First-principles data

| Formula | Symmetry | Theory | Remark | Energy of mixing from Bi2Te3 and Bi2Se3 in the R3m structure [meV/atom] |
|---|---|---|---|---|
| Bi4TeSe5 | Cm | HSE06+D3(BJ) | doubtful: it includes the strain energy of another functional's geometry | 0.976 |